Computed values

Q: What does OFR2 give for A15 Nb3Pt?
A: The density of states within about 0.4 eV of the Fermi energy is 1.096 states/eV per atom.